Within hybrid DFT (HSE06), Rb2Se3 (Cmc2_1) is found to have a calculated lowest direct bandgap of 1.67 eV and a calculated band gap in the presence of spin-orbit coupling of 1.55 eV.

Mg2MnPd5 (201) (Pbam) was studied in DFT (r2SCAN), where its adsorption energy of intact H2S (r²SCAN) equals -0.47 eV.